Task: estimate the DFT (PBEsol) result for the (100) surface of InAlN2 (Pmn21) (6.6 Å film).
Answer: nearest-neighbor distance averaged over all atoms 1.898 Å, slab thickness d between the centres of the outermost atoms 5.274 Å and shortest interatomic distance d$_{min}$ 1.790 Å

Q: What does DFT (PBEsol) give for a (100)-oriented TiSiO$_4$ surface (Pmn2$_1$, no. 31) (t$_{film}$ = 5.6 Å)?
A: The nearest-neighbor distance averaged over all atoms is 1.725 Å and the shortest interatomic distance d$_{min}$ is 1.665 Å.

Q: What does DFT (PBEsol) give for the (010) surface of Y2Al2GeSi (Amm2) (6.0 Å film)?
A: The nearest-neighbor distance averaged over all atoms is 2.719 Å, the slab thickness d between the centres of the outermost atoms is 4.154 Å and the shortest interatomic distance d$_{min}$ is 2.617 Å.

Task: estimate the DFT (PBEsol) result for a (0001)-oriented beta-Ge$_3$N$_4$ surface (P6$_3$/m, no. 176) (t$_{film}$ = 4.6 Å).
Answer: nearest-neighbor distance averaged over all atoms 1.788 Å, slab thickness d between the centres of the outermost atoms 3.838 Å and shortest interatomic distance d$_{min}$ 1.731 Å

Task: estimate the DFT (PBEsol) result for the (010) surface of GaAlSb2 (Cm) (8.3 Å film).
Answer: nearest-neighbor distance averaged over all atoms 2.714 Å, slab thickness d between the centres of the outermost atoms 6.406 Å and shortest interatomic distance d$_{min}$ 2.601 Å

Task: estimate the DFT-LDA result for a (001)-oriented B20 MnSi surface (P2$_1$3, no. 198) (t$_{film}$ = 4.4 Å).
Answer: nearest-neighbor distance averaged over all atoms 2.312 Å, slab thickness d between the centres of the outermost atoms 2.906 Å and shortest interatomic distance d$_{min}$ 2.279 Å

Task: estimate the DFT (PBE) result for a (110)-oriented Fe$_2$CoNi surface (P4/mmm, no. 123) (t$_{film}$ = 6.2 Å).
Answer: nearest-neighbor distance averaged over all atoms 2.411 Å, slab thickness d between the centres of the outermost atoms 4.184 Å and shortest interatomic distance d$_{min}$ 2.354 Å

Task: estimate the DFT (PBEsol) result for an atomically thin sheet of Hf2TeSeS2.
Answer: nearest-neighbor distance averaged over all atoms 2.596 Å, height difference Δz between the highest and lowest atoms 3.780 Å, unit-cell parameter a 6.387 Å, b 11.13 Å, average distance from Se to its 3 nearest neighbors 2.659 Å and average distance from Te to its 3 nearest neighbors 2.877 Å

Q: What does DFT (PBEsol) give for a (11$\bar{2}$0)-oriented InGaAlSb$_3$ surface (P3m1, no. 156) (t$_{film}$ = 8.9 Å)?
A: The nearest-neighbor distance averaged over all atoms is 2.680 Å, the slab thickness d between the centres of the outermost atoms is 7.649 Å and the shortest interatomic distance d$_{min}$ is 2.630 Å.

Q: What does DFT (PBEsol) give for the (001) surface of Ta3GeSi5 (C2) (13.2 Å film)?
A: The nearest-neighbor distance averaged over all atoms is 2.575 Å, the slab thickness d between the centres of the outermost atoms is 11.29 Å and the shortest interatomic distance d$_{min}$ is 2.531 Å.

Q: What does PBE+D3(BJ) give for a two-dimensional structure of Bi$_2$Sb$_2$Se$_3$S$_3$ (Cm, no. 8) (1-layer)?
A: The nearest-neighbor distance averaged over all atoms is 2.793 Å, the height difference Δz between the highest and lowest atoms is 6.824 Å, the unit-cell parameter a is 3.999 Å and the b is 6.926 Å.

Q: What does DFT (PBEsol) give for the (11-20) surface of Nb3VN4 (P-6m2) (5.8 Å film)?
A: The nearest-neighbor distance averaged over all atoms is 2.013 Å, the slab thickness d between the centres of the outermost atoms is 4.361 Å and the shortest interatomic distance d$_{min}$ is 1.875 Å.

Task: estimate the DFT (PBE) result for a (001)-oriented beta-TaNO surface (t$_{film}$ = 10.3 Å).
Answer: nearest-neighbor distance averaged over all atoms 1.977 Å, slab thickness d between the centres of the outermost atoms 9.946 Å and shortest interatomic distance d$_{min}$ 1.919 Å

Task: estimate the DFT (PBEsol) result for a (110)-oriented Na$_2$HgSn surface (F$\bar{4}$3m, no. 216) (t$_{film}$ = 7.6 Å).
Answer: nearest-neighbor distance averaged over all atoms 3.029 Å, slab thickness d between the centres of the outermost atoms 8.277 Å and shortest interatomic distance d$_{min}$ 2.910 Å

Q: What does DFT (PBEsol) give for a (100)-oriented HfMoO$_5$ surface (Pmn2$_1$, no. 31) (t$_{film}$ = 9.6 Å)?
A: The nearest-neighbor distance averaged over all atoms is 1.859 Å, the slab thickness d between the centres of the outermost atoms is 9.703 Å and the shortest interatomic distance d$_{min}$ is 1.683 Å.

Task: estimate the PBE+D3(BJ) result for a two-dimensional structure of TiVTe$_4$ (P2/m, no. 10) (2-layer).
Answer: nearest-neighbor distance averaged over all atoms 2.710 Å, height difference Δz between the highest and lowest atoms 9.978 Å and average interlayer spacing 6.445 Å

Task: estimate the DFT (PBEsol) result for a (100)-oriented CoAuSi$_2$ surface (Pmn2$_1$, no. 31) (t$_{film}$ = 3.5 Å).
Answer: nearest-neighbor distance averaged over all atoms 2.224 Å, slab thickness d between the centres of the outermost atoms 3.200 Å and shortest interatomic distance d$_{min}$ 2.139 Å

Task: estimate the DFT (PBEsol) result for a (11$\bar{2}$0)-oriented AuAlSn$_2$ surface (P$\bar{3}$m1, no. 164) (t$_{film}$ = 9.0 Å).
Answer: nearest-neighbor distance averaged over all atoms 2.704 Å, slab thickness d between the centres of the outermost atoms 7.000 Å and shortest interatomic distance d$_{min}$ 2.582 Å

Task: estimate the DFT (PBE) result for a (11$\bar{2}$0)-oriented SrCeO$_3$ surface (P3m1, no. 156) (t$_{film}$ = 7.7 Å).
Answer: nearest-neighbor distance averaged over all atoms 2.208 Å, slab thickness d between the centres of the outermost atoms 6.092 Å and shortest interatomic distance d$_{min}$ 2.067 Å

Task: estimate the DFT (PBE) result for a (11$\bar{2}$0)-oriented CdZn$_2$Te$_3$ surface (P3m1, no. 156) (t$_{film}$ = 4.5 Å).
Answer: nearest-neighbor distance averaged over all atoms 2.634 Å, slab thickness d between the centres of the outermost atoms 2.996 Å and shortest interatomic distance d$_{min}$ 2.594 Å

Task: estimate the r2SCAN meta-GGA result for a (0001)-oriented Zr$_3$C$_2$ surface (R$\bar{3}$c, no. 167) (t$_{film}$ = 8.0 Å).
Answer: nearest-neighbor distance averaged over all atoms 2.256 Å, slab thickness d between the centres of the outermost atoms 5.151 Å and shortest interatomic distance d$_{min}$ 2.218 Å

Q: What does DFT (PBE) give for the (100) surface of orthorhombic PtSi (Pnma) (11.3 Å film)?
A: The nearest-neighbor distance averaged over all atoms is 2.412 Å, the slab thickness d between the centres of the outermost atoms is 10.32 Å and the shortest interatomic distance d$_{min}$ is 2.361 Å.

Task: estimate the DFT (PBEsol) result for a (010)-oriented MgSnO$_2$ surface (P2$_1$/m, no. 11) (t$_{film}$ = 7.0 Å).
Answer: nearest-neighbor distance averaged over all atoms 2.023 Å, slab thickness d between the centres of the outermost atoms 5.287 Å and shortest interatomic distance d$_{min}$ 1.965 Å

Q: What does DFT (PBE) give for a slab cut parallel to the (110) plane of ReRh (approximately 10 Å thick, {100} in cubic notation, with copper replacing the outermost rhodium)?
A: The nearest-neighbor distance averaged over all atoms is 2.596 Å, the height difference Δz between the highest and lowest atoms is 7.493 Å and the substituent–host nearest-neighbor distance in the film is 2.612 Å.

Q: What does r2SCAN meta-GGA give for the (100) surface of RuB2 (Pmmn) (4.3 Å film)?
A: The nearest-neighbor distance averaged over all atoms is 1.864 Å, the slab thickness d between the centres of the outermost atoms is 2.691 Å and the shortest interatomic distance d$_{min}$ is 1.711 Å.

Q: What does r2SCAN meta-GGA give for the (010) surface of Ti2N2O (Cc) (5.1 Å film)?
A: The nearest-neighbor distance averaged over all atoms is 1.874 Å, the slab thickness d between the centres of the outermost atoms is 4.317 Å and the shortest interatomic distance d$_{min}$ is 1.819 Å.

Task: estimate the DFT (PBE) result for the (001) surface of rutile HfO2 (P42/mnm) (14.6 Å film).
Answer: nearest-neighbor distance averaged over all atoms 2.024 Å, slab thickness d between the centres of the outermost atoms 12.92 Å and shortest interatomic distance d$_{min}$ 1.938 Å

Q: What does DFT-LDA give for a (100)-oriented MoGeSi surface (Pmn2$_1$, no. 31) (t$_{film}$ = 8.4 Å)?
A: The nearest-neighbor distance averaged over all atoms is 2.494 Å, the slab thickness d between the centres of the outermost atoms is 6.901 Å and the shortest interatomic distance d$_{min}$ is 2.435 Å.

Task: estimate the DFT (PBE) result for a (010)-oriented WMo surface (Cmmm, no. 65) (t$_{film}$ = 13.5 Å).
Answer: nearest-neighbor distance averaged over all atoms 2.693 Å, slab thickness d between the centres of the outermost atoms 11.04 Å and shortest interatomic distance d$_{min}$ 2.661 Å

Q: What does DFT (PBE) give for a (010)-oriented M'-YTaO$_4$ surface (P2/c, no. 13) (t$_{film}$ = 5.5 Å)?
A: The nearest-neighbor distance averaged over all atoms is 1.950 Å, the slab thickness d between the centres of the outermost atoms is 4.571 Å and the shortest interatomic distance d$_{min}$ is 1.841 Å.

Task: estimate the DFT (PBE) result for a (0001)-oriented NbMo$_2$ surface (P$\bar{3}$m1, no. 164) (t$_{film}$ = 14.0 Å).
Answer: nearest-neighbor distance averaged over all atoms 2.669 Å, slab thickness d between the centres of the outermost atoms 12.47 Å and shortest interatomic distance d$_{min}$ 2.471 Å

Task: estimate the DFT (PBE) result for a (010)-oriented SnSiO$_4$ surface (Cmmm, no. 65) (t$_{film}$ = 13.0 Å).
Answer: nearest-neighbor distance averaged over all atoms 1.862 Å, slab thickness d between the centres of the outermost atoms 12.23 Å and shortest interatomic distance d$_{min}$ 1.758 Å